Calculated properties

r²SCAN molecular dynamics gives one impact of a neutral 6.8 eV Xe atom on Pt(111) without adsorbates (incidence angle 30° from the surface normal, impact parameters 1.34 and 1.09 Å to two top-layer Pt atoms, slab at 0 K) (remark: not checked against measurements; one trajectory, not a mean) a kinetic energy of the scattered Xe of 3.42 eV, a retained energy fraction of reflected Xe of 50.3 %, a polar exit angle θ_f of scattered Xe, measured from the normal of 56 ° and a scattering angle of reflected Xe relative to the incident direction of 95 °.